DFT results

According to PBEsol, Sr3Ca3Sn2O in No. 156 (1 + 1 superlattice) has a theoretical band gap of 0.00 eV. At the r2SCAN level, VSiO2 in R-3m shows a density of 4.779 g/cm³, a mean distance to the nearest neighbour of 1.844 Å, a lattice constant a of 2.698 Å, a lattice constant c of 18.36 Å and a mean distance from Si to its 2 nearest neighbours of 1.788 Å. According to EAM (force field), TaTiW2 in No. 51 (4 + 4 superlattice) has a volume of 16.7 Å³ per atom. According to HSEsol, an ultrathin sheet of ZrSeHI (two layers, turned 180°, Se over H) has a theoretical smallest direct gap of 0.993 eV. At the mTASK level, AgAuGa2S4 in P2221 (2 + 2 superlattice) shows a hole mass (harmonic mean over directions) of 0.572 m_e. At the HSE06 level, TiMoCN in No. 164 shows a net magnetic moment of 0.23 μB per atom. According to r2SCAN, AgCuCdSnSe2S2 in No. 5 (1 + 1 superlattice) has a density of 5.305 g/cm³, a mean distance to the nearest neighbour of 2.419 Å, a lattice constant a of 7.985 Å, a lattice constant b of 11.96 Å, a lattice constant c of 5.705 Å and a β of the conventional cell of 134.1 °. According to HSE06, Ca2ZrSiO6 in No. 123 (1 + 1 superlattice) (remark: doubtful) has a hole mass (harmonic mean over directions) of 1.239 m_e. According to SevenNet-0 (machine-learned potential), HfFeZn2Ag2 in No. 44 (1 + 1 superlattice) has a formation energy of 0.06 eV per atom. At the PET-OMat-S (machine-learned potential) level, YRhIn2 in Cmcm shows a volume of 22.0 Å³ per atom. At the r2SCAN level, BaCo2GaAs in No. 67 (2 + 2 superlattice) (remark: doubtful) shows a net magnetic moment of 0.01 μB per atom. According to HSE06, Pd2AlSn in No. 26 (1 + 1 superlattice) has a theoretical band gap of 0.00 eV. According to WC, HgCu2SbS4 in No. 121 has a formation energy of -0.19 eV per atom. According to BEEF-vdW, Zr3CuAuIn in No. 51 (2 + 2 superlattice) has a volume of 20.1 Å³ per atom. According to optPBE-vdW, La2Lu2SiGeO in No. 107 (1 + 1 superlattice) (remark: doubtful: it includes the strain energy of another functional's geometry) has a formation energy of -1.44 eV per atom. According to PET-OMat-S (machine-learned potential), FeNiGe2 in No. 191 (1 + 1 superlattice) has a formation energy of -0.18 eV per atom. At the r2SCAN level, Ti4GaCuZn6 in No. 10 (1 + 1 superlattice) shows a density of states within about 0.4 eV of the Fermi level of 0.440 states/eV per atom, a spin polarisation near the Fermi level of 3.35 % and a largest spin moment on one atom of 1.185 μB. According to PET-OMat-S (machine-learned potential), Ba2Ca2Mg3Cd in No. 69 (1 + 1 superlattice) has a bulk modulus of 20 GPa. According to HSE06, SrCaCo4Ga4 in P2/c (2 + 2 superlattice) has a theoretical band gap of 0.40 eV. At the r2SCAN level, V4Cr in No. 166 shows a formation energy of 0.02 eV per atom. According to PET-MAD-S 1.6+D3(BJ) (machine-learned potential), Ca2CdZnSe2S2 in Pmm2 (1 + 1 superlattice) has a formation energy of -1.43 eV per atom. According to rSCAN, Mg2YSi2 in No. 139 (remark: doubtful: it includes the strain energy of another functional's geometry) has a formation energy of -0.42 eV per atom. At the vdW-DF3-opt2 level, SrY2Se2S2 in P2/m (1 + 1 superlattice) (remark: doubtful) shows a hole mass (harmonic mean over directions) of 0.543 m_e. At the r2SCAN level, LiLa2AuO2S2 in No. 115 shows a volume of 18.0 Å³ per atom. According to HSE06, Sn3Pb3S2Te4 in No. 6 has a formation energy of -0.38 eV per atom. According to PBEsol, A15 Nb3Pt in Pm-3n has a formation energy of -0.43 eV per atom. According to WC, Ca2Al4SnGe in Cmmm has a theoretical band gap of 0.00 eV. At the N12 level, Nb4Co4InGa in No. 26 (2 + 2 superlattice) (remark: doubtful: it includes the strain energy of another functional's geometry) shows a formation energy of -0.27 eV per atom. According to r2SCAN, HfTiCr4 in Pmma (2 + 2 superlattice) has a volume of 13.9 Å³ per atom. At the vdW-DF2 level, BaPb2 in No. 164 shows a shear modulus (Hill average) of 12.32 GPa, a Young's modulus (Hill average) of 31.79 GPa, an elastic constant C11 of 47.20 GPa, an elastic constant C12 of 17.71 GPa, an elastic constant C13 of 17.54 GPa and an elastic constant C33 of 31.33 GPa. According to r2SCAN, Au3GaTe4 in No. 121 has a lattice constant a of 6.181 Å, a lattice constant c of 12.54 Å, a density of 8.114 g/cm³, a mean distance to the nearest neighbour of 2.672 Å and a mean distance from Te to its 4 nearest neighbours of 2.690 Å. At the LDA level, magnesium germanium arsenide in No. 122 (remark: doubtful: it includes the strain energy of another functional's geometry) shows a formation energy of -0.24 eV per atom.